Simulation summary

crystal  case  method  remark  initial-state O 1s binding-energy shift (relative to its element's mean in the defect-free film) [eV]  initial-state O 1s binding-energy shift (relative to the same atom without the defect) [eV]
InGaZnO4 (amorphous, low density, 5.24 g/cm³)  O atom (bonded to 1 In, 1 Ga and 1 Zn; 3.70 Å from the defect) at interstitial H (charge +1; as a hydroxyl; nearest metals Zn at 2.5 Å, In at 2.7 Å, Ga at 3.2 Å, Ga at 3.4 Å and Zn at 3.5 Å)  r²SCAN  not checked against measurements; a learned potential made the glass; without the cell's charged background, about 0.2 eV higher per unit of positive charge; with the core hole its sign may differ  -0.09  -0.15